First-principles data

Calculations on the (01-15) face of palmierite-type Ba$_3$Nb$_2$O$_8$ with r²SCAN yield a surface energy per unit area of 0.6 J m⁻².
With r2SCAN+rVV10, we obtain for CaS (100) on InP (110) an ideal work of separation (W$_{sep}$) of 0.650 J m⁻², a smallest cross-interface atomic separation of 2.81 Å and an interface dipole of -1.44 eV.